DFT results

| Compound | Space group | System | Functional | Remark | Result |
|---|---|---|---|---|---|
| C interstitial near the nitrided SiO2/4H-SiC interface on the polar faces | - | 1.8 Å into the amorphous SiO2 from interface 1, the Si face, (0001), of 4H-SiC against nitrided SiO2, bonded to 1 C + 1 H at charge +2, bonded to 1 C + 2 Si at charge -2, Fermi level at the VBM of 4H-SiC, against graphite | HSE06 | one site in one model; its rebonding leaves an atom further out short of a bond; the defect moves or rebonds away from this site; not converged with the cell's size; not checked against measurements | formation energy of the +2 charge state -0.89 eV |
| second intermediate in the aqueous cleavage of the Si-O bond of Si(CF3)(OH)2-OSiH3 (a cluster model of a low-k film or a silane's monolayer) by water | - | 3 further explicit waters, in pure water, associative path; at this point: adduct | ωB97M-V/SMD//B3LYP-D4 | - | Wiberg bond index of the Si–O bond to the leaving group 0.65; q_IAO(central Si) 1.75 e; IAO partial charge of the leaving oxygen atom -1.02 e |
| near-interface Ge vacancy in SiO2/Ge(001) | - | depth 4.9 Å in Ge (interface 1), site coordinated by 4 Ge | HISS | one site in one model; not converged with the cell's size; the same calculation in HSE06 missed its lab check | Et − Ev (0/-1), Ge 0.18 eV; Et − Ev (-1/-2), Ge 0.63 eV; Et − Ev (-2/-3), Ge 0.84 eV |
| bare NiO(100) | - | reaction Ni* + B(CH3)3(g) → [1 B in Ni's place, with 1 CH3 adsorbed]* + Ni(CH3)2(g) at a top Ni atom (originally bonded to 5 O), 1.38 nm² cell | r2SCAN+rVV10 | not checked against measurements; another spin state is close in energy | reaction energy ΔE of the surface conversion 2.49 eV |
| O-deficient orthorhombic Pca2_1 ZrO2 with uncompensated vacancies on 1.56% of the O sites | - | (001) film, biaxial misfit strain +2%, Zr32O63 computational cell | r2SCAN+rVV10 | - | average effective coordination number of O 3.4 |
| substrate-free cubic CeO2 film (Fm-3m fluorite phase, (111) orientation, 5 cation layers) | - | after adsorption of 3 HCl per 51 Å² on each of the two surfaces | one-shot HSE06 on r2SCAN+rVV10 orbitals and geometries | not checked against measurements; sensitive to the arrangement of H; one-shot gaps come out too wide in this compound; the k-mesh can miss a band edge | electron affinity averaged over both surfaces 4.49 eV; calculated bandgap energy (counting any surface states) 3.83 eV |
| monoclinic ZrO2 | P21/c | Ti on Zr's site next to Y on Zr's site, charge 0, spin 1/2, about C1 symmetry, nucleus: O with 1 Ti at 2.07 Å and 3 Zr at 2.19 to 2.48 Å, 2.66 Å from the atom with the most spin | HSE06 | a lower, rearranged state exists | isotropic hyperfine interaction with the oxygen-17 nucleus -4.61 MHz; anisotropic part b of the ¹⁷O hyperfine interaction (A∥ = a_iso + 2b) -4.40 MHz; ¹⁷O NQCC -0.98 MHz; asymmetry of the EFG tensor 0.82; spin density integrated over the atom's Voronoi cell 0.023 electrons; integrated s spin density inside the atomic PAW sphere 0.001 electrons |
| amorphous indium gallium zinc oxide with an atomic ratio of In:Ga:Zn = 5:1:3 | - | O atom (bonded to 2 In and 2 Zn; 3.70 Å from the defect) at an O vacancy (charge +2; the missing O was bonded to 2 In and 2 Zn; nearest metals In at 2.1 Å, Zn at 2.4 Å, In at 2.5 Å, Zn at 2.7 Å and Zn at 2.9 Å) | r2SCAN | not checked against measurements; a learned potential made the glass; includes a lasting rearrangement of the glass; without the cell's charged background, about 0.2 eV higher per unit of positive charge; with the core hole its sign may differ | initial-state ΔBE(O 1s) vs. the O mean in the defect-free film 0.34 eV; O 1s BE shift (initial state only, same atom, defective minus pristine) 0.21 eV |
| monoclinic Hf0.25Zr0.75O2, space group P21/c, with Ti substituted on 3.12% of the cation sublattice | - | σ = 0, single SQS configuration, Zr24Hf7TiO64 | r2SCAN | - | average clamped static dielectric constant 20.2; lowest principal clamped static permittivity ε^S 16.4; intermediate principal value of the clamped static dielectric tensor 21.1; maximum principal value of the clamped static dielectric tensor (constant strain) 23.2 |
| BF3 adsorbed on the clean In0.5Ga0.5As(110) surface | - | undissociated, 0.69 molecules/nm² | ωB97M-V//r2SCAN+rVV10 | the same calculation in r2SCAN+rVV10 missed its lab check; the alloy is an ordered stand-in | electronic adsorption energy ΔE_ads, exothermic negative -0.58 eV |
| m-hafnia | - | (In_Hf + In_Hf) complex, most stable geometry for each charge state | HSE06 | not checked against measurements | change in defect formation energy at -1.5% volumetric strain under hydrostatic deformation, charge state 0 122 meV; change in defect formation energy at +1.5% volumetric strain under hydrostatic deformation, charge state 0 -108 meV; change in defect formation energy at -2% biaxial strain in the (001) plane for charge state 0 180 meV; change in defect formation energy at +2% biaxial strain in the (001) plane for charge state 0 -234 meV; formation energy change ΔE_form of the defect in charge state 0 (uniaxial stress ∥ [100], -1% strain) 54 meV; formation energy change ΔE_form of the defect in charge state 0 (uniaxial stress ∥ [100], +1% strain) -54 meV |
| B1 magnesium oxide | - | Sc_Mg, net magnetization 0 μB (q = +1), 1 μB (q = 0) | HSE06 | - | offset ΔQ of the potential energy curve minima for charge states +1 and 0 1.15 amu^½ Å; largest shift in atomic position between the relaxed +1 and 0 charge states 0.11 Å |
| NH3* decomposition to NH2* + H* over Ru(10-15) in the presence of coadsorbed ethylcyclopentadienyl (EtCp) at 1.8 nm⁻² | - | surface cell area 1.69 nm² | RPBE//rev-vdW-DF2 | - | activation energy from the adsorbed reactant 0.95 eV; reverse activation barrier from the separately adsorbed products 1.75 eV |
| the reaction (CH3)2NNH2* → CH3N(CH2)NH2* + H* on Mo(110) precovered with 2.3 (Cp) per nm² | - | 1.75 nm² cell | RPBE//rev-vdW-DF2 | the reactant is unbound in this method, so this means little | activation energy from the adsorbed reactant 0.69 eV |
| free-standing wz-ZnO(0001) (bulk space group P6_3mc, thickness of 7 cation layers) | - | 2 × 2, OH⁻ and H⁺ adsorbed on the positive and negative faces respectively, 2 of each per cell, 1 Be for Zn per 36 Å² cell in the middle layers | r2SCAN+rVV10 | not checked against measurements | average effective coordination number of Be 3.9; ⟨d_bond⟩ of Be 1.719 Å; average net Bader charge per Be atom 1.75 e; average change in bond vectors far from the dopants 0.02 Å |
| Au adatom on free-standing monolayer WSi2N4 | - | - | HSE06 | - | highest thermodynamically stable charge state 0.00 e; lowest accessible stable charge state q -1 e |
| a-In-Zn-O (cation ratio In:Zn = 5:1) | - | O atom (neighbours In at 2.07 Å (which has 5 O), In at 2.10 Å (5 O), In at 2.12 Å (6 O), Zn at 2.19 Å (4 O)), defect-free, melt-quenched sample 4, broadened by 1 eV, energy scale aligned to the experimental peak of ZnO | r2SCAN with a full core hole | not checked against measurements; a learned potential made the glass | X-ray absorption cross-section σ at O K-edge peak 1 of 2 1.10 Mb; O K-edge XAS intensity at the top of peak 2 of 2 (as a cross section) 0.58 Mb |
| amorphous indium gallium zinc oxide with an atomic ratio of In:Ga:Zn = 1:1:4 | - | O atom (bonded to 1 Ga and 2 Zn at 1.81 to 1.93 Å), defect-free quenched configuration #6 | r2SCAN | such values missed their lab check; a learned potential made the glass | nuclear quadrupole coupling constant C_Q of ¹⁷O 5.30 MHz; asymmetry ηQ of the quadrupole coupling tensor 0.58 |
| a-SiO2 slab with a surface OH concentration of 4.1 per nm² | - | reaction O-H* + O-B(OiPr)2* → (O)2B(OiPr)* + iPrOH (later ligand exchange; following O-H* + B(OiPr)3 → O-B(OiPr)2* + iPrOH; the grafted B is bonded to one O of the surface), 1.45 nm² supercell | RPBE//r2SCAN+rVV10 | not checked against measurements; one patch of a glass that a learned potential made | energy of reaction including desorption of the gaseous product 0.15 eV; reaction energy to the separated products, at the best site found 0.38 eV; ΔE_rxn to the adsorbed products, prior to product desorption 0.67 eV; energy cost of releasing the product molecule from the surface into the gas phase -0.53 eV |
| trigonal yttrium oxyfluoride | - | Pd_Y | HSE06 | this charge state isn't settled | d_min(Pd–O), q = +3 1.88 Å; off-center distance of the Pd dopant, charge state +3 0.29 Å |
| ZB gallium arsenide | - | Ga_As, net magnetization 1 μB (q = -1), 0 μB (q = -2) | HSE06 + one-dimensional multiphonon theory | from an extrapolated curve; other routes probably dominate; such values missed their lab check badly, and real capture can be far faster | direct multiphonon hole capture cross-section at 300 K, charge state -2 2.5e-19 cm²; direct multiphonon hole capture cross-section at 150 K, charge state -2 2.5e-21 cm²; direct multiphonon hole capture cross-section at 450 K, charge state -2 5.1e-18 cm²; Cp (300 K, direct multiphonon capture, defect charge q = -2 before capture) 3.8e-12 cm³/s; activation energy of the hole capture cross section near 300 K for charge state -2 0.19 eV |
| OH adsorbed on a fluorinated anatase TiO2(001) surface with 4.7 F per nm² in terminal (singly coordinated) sites | - | undissociated, 0.78 molecules/nm² | r2SCAN+rVV10 | the real surface's reconstruction is left out | minimum O-Ti distance between adsorbate O and surface Ti 1.77 Å; shortest O-H···F hydrogen bond length, from adsorbate H to acceptor F 2.10 Å; largest O-H bond length change upon adsorption -0.003 Å |
| normal Si-Si bond close to the Si(001)/SiO2 interface in model 3 | - | 1.6 Å into the Si from interface 1, total charge 0, reaction: Si-Si + HCl → Si-Cl + H-Si | RPBE | one path at one site in one model; not checked against measurements | initial-state energy relative to the isolated neutral site and gas-phase HCl 1.28 eV; energy of the final state with respect to the neutral site plus free HCl 1.88 eV |
| 4H-SiC | P63mc | Al on C's site, on the quasi-cubic site of C, net spin 1 μB at charge +4 and 2 μB at charge +3 | r2SCAN | it has rearranged away from the named sites; the spin is unsure; a lower electronic state was found; one vibration describes it poorly; one charge would lose its carrier to a band; from an extrapolated curve; such values missed their lab check | dimensionless Huang–Rhys coupling constant S for the defect relaxing in charge state +4 from its charge +3 geometry 19 |